Simulation summary

Formula; Space group; Case; Method; Remark; Result
minium (Pb₃O₄); -; Nb on the Pb site (Nb_Pb) (6-fold site), 1 out of 12; LDA; doubtful: it includes the strain energy of another functional's geometry; substitution energy -5.25 eV
CrRu₅Si₄; P4/mmm; neutral Ru vacancy (V_Ru) (site 3 of 3), calculated in a cell of 40 atoms; r2SCAN; not the ground state; "density of states within about 0.4 eV of the Fermi level 0.390 states/eV per atom; spin polarisation near the Fermi level 46.06 %; net spin moment of the cell 10.53 μB; largest spin moment on one atom 2.748 μB"